reaction NiCp2* → Ni(Cp)* + (Cp)* on Si-terminated NiSi2(111) | RPBE//rev-vdW-DF2 (remark: this method puts whole depositions too far uphill) | reaction energy (each species adsorbed separately) -1.37 eV
reaction Rh(hfac)(CO)2(g) + 7/2 O3(g) → Rh(s) + 5/2 CF2O(g) + 1/2 CO2(g) + 4 CO(g) + 7/2 O2(g) + HF(g), hfac: hexafluoroacetylacetonate | ωB97M-V with measured sublimation enthalpies (remark: this method missed its lab check) | reaction enthalpy at 298 K -12.55 eV
Si(111):OH (one OH bound to each first-layer Si), etch step (*Si)3Si(OH) + HBr(g) → (*Si)3SiBr + H2O(g) (HBr replacing OH), 1.15 nm² supercell | r²SCAN+rVV10 (remark: the saddle covers only a later part of the step) | change in the cell's outward dipole (at the transition state, from the surface before the step) -0.28 e Å | Hirshfeld charge of the reacting Si atom (at the transition state) 0.15 e | Hirshfeld charge of the reacting O atom (at the transition state) -0.17 e | Hirshfeld charge of the reacting Br atom (at the transition state) -0.19 e | Hirshfeld charge of the reacting H atom (at the transition state) 0.14 e
isolated neutral He–Mo diatomic system, lowest electronic state found, interaction energy divided by the bare nuclear Coulomb repulsion | scalar-relativistic r²SCAN (remark: not checked against measurements) | screening function (0.3 Å apart) 0.189 | screening function (0.35 Å apart) 0.158 | screening function (0.4 Å apart) 0.130 | screening function (0.45 Å apart) 0.107 | screening function (0.5 Å apart) 0.0882 | screening function (0.6 Å apart) 0.0606
junction of two (111)-oriented face-centered cubic rhodium crystals separated by 7 atomic planes of (110)-oriented body-centered cubic molybdenum, stacking sequence from the bottom, 6:5:6 surface-cell match, coherency strain at most 3%, relative azimuthal rotation of close-packed rows between neighbours 19° then 19°, twin relationship between the leads | r²SCAN + Landauer transport (remark: this method missed its lab check on sharp joins of pure metals; an idealized interface; it has moments that may be an artifact) | specific resistance 1.92 fΩ m² | mean electron reflection probability 81.1 % | Landauer conductance per area 0.4231 ×10¹⁵ S/m²
the reaction AlH3Cl* → AlH3* + Cl* on Cu(111) | optB88-vdW//rev-vdW-DF2 (remark: the same calculation in rev-vdW-DF2 missed its lab check) | activation barrier from the adsorbed reactant 0.59 eV
single Ag atom on freestanding 1H-WS₂ monolayer with two adjacent S vacancies in the top S layer | RPBE on r²SCAN+rVV10 geometries (remark: the same calculation in r2SCAN+rVV10 missed its lab check) | binding energy (at its deepest site, against the free atom, positive if bound) 1.31 eV | energy relative to the free atom (at the transition state for passing through) 5.04 eV | energy relative to an adatom on the pristine sheet (at its deepest site) -1.28 eV | energy relative to an adatom on the pristine sheet (at the transition state for passing through) 5.07 eV
β-Ga2O3 (C2/m), vacancy of Ga next to interstitial H, charge -2, on the Ga site with 4 O at 1.84 to 1.87 Å, the Ga site with 4 O at 1.84 to 1.87 Å and the Ga site with 4 O at 1.84 to 1.87 Å | r2SCAN (remark: such values missed their lab check) | initial-state O 1s binding-energy shift from the perfect crystal (mean over 2 atoms 3.8 Å from the defect's centre) -1.12 eV | initial-state O 1s binding-energy shift from the perfect crystal (one atom 4.3 Å from the defect's centre) -0.01 eV | initial-state O 1s binding-energy shift from the perfect crystal (one atom 5.5 Å from the defect's centre) -1.90 eV
Al (Fm-3m), In on Al's site at the intrinsic stacking fault on (111), relative to its site in the bulk | r²SCAN (VASP) (remark: not checked against measurements) | site energy (1.2 Å from the fault's middle, in hexagonal stacking) -0.041 eV | site energy (3.5 Å from the fault's middle, in cubic stacking) 0.011 eV | site energy (5.8 Å from the fault's middle, in cubic stacking) -0.007 eV | site energy (10.4 Å from the fault's middle, in cubic stacking) 0.002 eV
Pb2ZrTiO6 (R3m), H on O's site, on the 9b site with 1 Ti + 1 Zr neighbours at a mean 2.05 Å | DD-RSH-CAM (remark: this method missed its lab check) | highest stable charge 1 e
gaseous PdBr2, name: palladium dibromide | ωB97M-V//ωB97X-D3(BJ) | change in the cation's energy on relaxing from the neutral's geometry (the cation is rearranged) -0.81 eV | change in the anion's energy on relaxing from the neutral's geometry -1.20 eV
a-SiO₂ (4.1 OH/nm²), reaction [C2H2N3]* + Hf(NMe2)4 → NMe2* + [C2H2N3]Hf(NMe2)3 (Hf(NMe2)4 = tetrakis(dimethylamido)hafnium) at a full inhibitor layer of 1,2,4-triazole (bound by triazole + OH* → C2H2N3* + H2O; 3.4 per nm²), less one molecule per cell,, 1.45 nm² surface unit cell | optB88-vdW//r²SCAN+rVV10 (remark: not checked against measurements; one patch of a glass that a learned potential made; the slab has a lower form) | transition-state energy (relative to the separated reactants) -1.03 eV | activation barrier (from the adsorbed state) 0.31 eV | reaction energy (from the separated reactants to the adsorbed products) -2.19 eV | reaction energy (from the separated reactants to the separated products) -0.75 eV
C-type Y₂O₃, Y vacancy (V_Y), charge +1, spin 1, on the Y site with 6 O at a mean 2.28 Å, about C1 symmetry, nucleus: O with 1 O at 1.32 Å and 2 Y at 2.58 to 2.62 Å, 3.84 Å from the atom with the most spin, mean of 2 alike | DD-PBE0 on HSE06 geometries (remark: the state is in doubt) | isotropic ¹⁷O hyperfine coupling a -24.0 MHz | axial ¹⁷O hyperfine coupling b (A∥ = a + 2b) -42.4 MHz | net spin on the atom (in its Voronoi cell) 0.482 electrons
the gas-phase reaction Ni(C2Me2)(CO)3 → Ni(CO)3 + butyne, C2Me2: 2-butyne, butyne: 2-butyne | a collision-limit estimate on PBE0-D3(BJ) (remark: not checked against measurements) | log10 of an upper bound on the high-pressure rate constant in s⁻¹ (200 °C) 11.4 | log10 of an upper bound on the high-pressure rate constant in s⁻¹ (300 °C) 12.4
monoclinic-phase (001) ZrO₂ on top of a-SiO₂, mean line of the regular Si atoms inside the amorphous SiO2 in a stack | PBEsol ΔSCF on HSE06 geometries (remark: one small model of the interface) | core-level Si 2p binding energy (from the valence band maximum of monoclinic ZrO2, calibrated to one measured line) 101.03 eV
ZnInGaO₄ (R3m, no. 160), Sb substituting for Zn (Sb_Zn), ordered structure, +1 charge state | r2SCAN | distance from Sb to O (the nearest O) 2.07 Å | stretching force constant between Sb and O (the nearest O) 9.9 eV/Å² | distance from Sb to O (the 2nd nearest O) 2.13 Å | stretching force constant between Sb and O (the 2nd nearest O) 4.6 eV/Å² | distance from Sb to O (the 3rd to 4th nearest O) 2.15 Å | stretching force constant between Sb and O (the 3rd to 4th nearest O) 5.8 eV/Å²
Pt (Fm-3m), C migration by the interstitial mechanism | r²SCAN+rVV10 on rescaled r²SCAN geometries (remark: the same calculation in r2SCAN missed its lab check on diffusivities; run without spin, though r2SCAN would give the crystal moments) | migration barrier for diffusion in three dimensions (without zero-point energy) 1.16 eV | migration barrier for diffusion in three dimensions (with zero-point energy from r2SCAN) 1.12 eV
aqueous conversion of [B(C4H4O6)(OH)2]⁻ (tetrahedral, singlet, ligand bound by 1 alcohol O and 1 carboxyl O, protonated at alcohol O and carboxyl O) to [B(C4H3O6)(OH)]⁻ (trigonal planar, singlet, ligand bound by 2 alcohol O, protonated at carboxyl O), balanced by liquid water; ligand, in any protonation state: L-tartrate | ωB97M-V/SMD//B3LYP-D4 with no outer waters (remark: not checked against measurements) | standard Gibbs energy change at 25 °C 0.0 kJ/mol
one Bi atom on free-standing pristine monolayer 1H-TaS2 | rev-vdW-DF2 (remark: not checked against measurements) | barrier to pass through the sheet from where it lands 5.70 eV
Zn substituting for Al near the a-Al₂O₃/a-InGaZnO₄ interface, 1.6 Å deep in the a-Al₂O₃ layer measured from interface 1, bonded to 4 O | r2SCAN (remark: one site in one model; shallow levels aren't counted) | stable charge across the gap of amorphous InGaZnO4 -1 e
wurtzite AlN with 4.17% Ca and 4.17% Sn on the cation sublattice, fully relaxed, single Al₄₄Ca₂Sn₂N₄₈ SQS | r²SCAN+rVV10 | volume per cation site 21.57 Å³ | c/a ratio 1.598 | mean internal parameter u 0.3824
rutile GeO₂ (P4₂/mnm, no. 136), Cl substituting for O (Cl_O), chemical potentials referenced to the elemental phases | HSE06 (remark: not checked against measurements) | formation energy with Fermi level in mid gap 4.13 eV | most stable charge with Fermi level in mid gap 1 e | formation energy with Fermi level at valence band top (charge +1) 2.23 eV
substitutional Mo at the Ti site 1.0 Å below the Si-terminated C54-TiSi₂(111) surface, indices refer to a cell with a < b < c | BEEF-vdW on rescaled rev-vdW-DF2 geometries (remark: the same calculation in rev-vdW-DF2 missed its lab check on pure metals; the clean surface is partly reconstructed) | substitution energy (Mo taken from solid Mo, Ti returned to solid Ti) 0.30 eV | segregation energy (from the like site 4.7 Å deep, negative if this site is favored) 0.00 eV
gas-phase reaction SiH(NMe2)3 → SiH2(NMe2)2 + MeN=CH2 | transition-state theory on CCSD(T)//PBE0-D3(BJ) (remark: not checked against measurements) | log10 of the high-pressure rate constant in s⁻¹ (200 °C) -21.7 | log10 of the high-pressure rate constant in s⁻¹ (300 °C) -15.6 | log10 of the high-pressure rate constant in s⁻¹ (400 °C) -11.3
isolated neutral Cl–Cs diatomic system, pair energy minus the sum of the isolated-atom energies, lowest state found | scalar-relativistic r²SCAN (remark: not checked against measurements) | interaction energy (0.6 Å apart) 965.3 eV | interaction energy (0.7 Å apart) 584.8 eV | interaction energy (0.8 Å apart) 379.4 eV | interaction energy (0.9 Å apart) 257.1 eV | interaction energy (1 Å apart) 177.7 eV | interaction energy (1.1 Å apart) 123.6 eV
indium gallium oxide (amorphous, 3 In per 1 Ga), O atom (neighbours In at 2.02 Å (which has 4 O), In at 2.06 Å (6 O), In at 2.22 Å (6 O); 3.05 Å from the defect) at an O vacancy holding one H (charge +1; as H on metal; the missing O was bonded to 3 In and 1 Ga; nearest metals Ga at 1.8 Å, In at 2.3 Å, In at 2.4 Å, In at 2.8 Å and In at 3.7 Å) | r2SCAN (remark: such values missed their lab check; a learned potential made the glass) | quadrupole coupling C_Q of ¹⁷O 5.58 MHz | field-gradient asymmetry η 0.23
antipolar orthorhombic (Pbca) ZrO2 with Al on 6.25% of the cation sites and compensating vacancies on 1.56% of the O sites, clamped to the polar phase's (001) plane at 0% biaxial strain, in its own lowest orientation, one quasi-random Zr30Al2O63 cell | r²SCAN+rVV10 | volume per cation site 33.27 Å³ | mean in-plane stress (positive if tensile) -0.2 GPa
dissociation of adsorbed SiH₃N(CH₃)₂ into adsorbed N(CH₃)₂ and SiH₃ on the Si-terminated Mo₃Si(110) surface | harmonic transition-state theory on optB88-vdW//rev-vdW-DF2 (remark: the same calculation in rev-vdW-DF2 missed its lab check on barriers; the barrier may be too low, as DFT didn't follow the whole path) | log10 of the forward rate constant in s⁻¹ (200 °C) -1.7 | log10 of the forward rate constant in s⁻¹ (300 °C) 1.1 | log10 of the forward rate constant in s⁻¹ (400 °C) 3.0 | log10 of the backward rate constant in s⁻¹ (300 °C, per site at unit coverages) 4.0 | log10 of the reaction probability per collision from the gas (300 °C) -0.3
beta-Si₃N₄ (P6₃/m, no. 176), Ta interstitial (Taᵢ), charge state +3, total spin 1, approximate point group S₆ | DD-PBE0 on HSE06 geometries | net spin on all the N atoms 0.30 electrons | net spin on all the Si atoms 0.15 electrons | net spin on all the Ta atoms 1.55 electrons
isolated neutral Sb–Ir diatomic system, energy: CM frame, scattering: classical, potential: repulsive part, state: lowest found | scalar-relativistic ωB97M-V (remark: not checked against measurements) | momentum-transfer cross section (at 100 eV) 5.67 Å² | momentum-transfer cross section (at 300 eV) 3.75 Å² | momentum-transfer cross section (at 1000 eV) 2.16 Å² | momentum-transfer cross section (at 3000 eV) 1.22 Å²
Br⁺ fragment ion production via e⁻ + IrBr₃ → IrBr₂ + Br⁺ + 2e⁻ in the gas phase | r²SCAN-D4//ωB97X-D3(BJ) (remark: not checked against measurements) | thermochemical threshold energy at 0 K 14.14 eV
CoAl (Pm3̄m, no. 221), freestanding NW (wire axis ∥ [111], D = 0.42 nm), 6 atoms per unit cell, composition Al₃Co₃, T = 300 K, transport along the wire axis | RPBE on rescaled PBEsol geometries (remark: not checked against measurements) | ballistic conductance 3.50 G₀ | ballistic conductance per cross-sectional area 1.90 ×10¹⁵ S/m² | ratio to the bulk's ballistic conductance per area 4.50 | ratio to the bulk's conductivity (at the same constant relaxation time) 5.21 | share of the ballistic conductance in the majority spin channel 43 %